First-principles data

hexagonal PdAg3 intermetallic in P63/mmc, (10-10)-oriented surface, 9.8 Å film by r2SCAN => average nearest-neighbor distance 2.812 Å, z_max − z_min of the slab's atomic positions 8.064 Å, min. internuclear distance 2.795 Å
HfV2P in Cmcm, (100) surface, 8.3 Å film by r²SCAN+D3(BJ)-ATM => mean density of states in a window of roughly ±0.2 eV centred on EF 0.736 states/eV per atom
spinel MnO2, (001)-oriented surface, 4.0 Å film by HSE06 (remark: not the ground state) => surface energy per unit area 1.1 J/m^2
orthorhombic ordered InP0.25As0.75 in Pmn21 by PBEsol => lowest ω_opt(Γ) (< 0 if imaginary) 31.72 1/cm